DFT results

surface-hydroxylated m-HfO2(-111) (2.3 OH_t and 2.3 OH_br per nm²), C atom (bonded to 2 H, and to O and Hf of the surface) of intact adsorbed CH2, adsorption density 0.76 nm⁻²
functional: r2SCAN on r2SCAN+rVV10 geometries
remark: at best metastable, as a reacted form is lower; a bond of the surface opens
Bader charge of C (ground state): -0.02 e
Bader charge of C (with the core hole, counting its charge): -0.68 e
adsorbate's gain of Bader electrons with the core hole (which overstates the charge transfer): 0.76

bare Mo(110) slab, C atom (in C10H9Ni; bonded to H and 2 C, and to 2 Mo of the surface) of reacted NiCp2 (split into C10H9Ni (on Mo) and H (on Mo)), adsorption density 0.89 nm⁻²
functional: r2SCAN on r2SCAN+rVV10 geometries
remark: other products may be lower
Bader charge of C (ground state): -0.40 e
Bader charge of C (with the core hole, counting its charge): -1.24 e
adsorbate's gain of Bader electrons with the core hole (which overstates the charge transfer): 0.86